DFT results

LaMoN3 [C2/c, #15] was studied in r2SCAN shifted to the HSE06 gap, where its refractive index at long wavelengths equals 2.68, its electronic permittivity equals 7.18, its refractive index at 589 nm equals 2.89, its birefringence at long wavelengths equals 0.259, its birefringence at 589 nm equals 0.313 and its Abbe number equals 9.3.
Ra2UO4 [Pbam, #55] was studied in r2SCAN+U shifted to the HSE06 gap, where its refractive index at long wavelengths equals 2.05, its electronic permittivity equals 4.22, its refractive index at 589 nm equals 2.12, its birefringence at long wavelengths equals 0.119, its birefringence at 589 nm equals 0.145 and its onset of direct absorption at 1 per μm equals 1.59 eV.
Li5Ni4FeO10 [C2/m, #12] was studied in r2SCAN+U shifted to the HSE06 gap, where its refractive index at long wavelengths equals 2.33, its electronic permittivity equals 5.41, its refractive index at 589 nm equals 2.57, its birefringence at long wavelengths equals 0.444, its birefringence at 589 nm equals 0.499 and its onset of direct absorption at 1 per μm equals 2.38 eV.
La3AsTe6 [Cmc21, #36] was studied in r2SCAN+rVV10 shifted to the HSE06 gap, where its refractive index at long wavelengths equals 3.23, its electronic permittivity equals 10.4, its refractive index at 589 nm equals 3.86, its birefringence at long wavelengths equals 0.289, its birefringence at 589 nm equals 1.493 and its onset of direct absorption at 1 per μm equals 1.26 eV.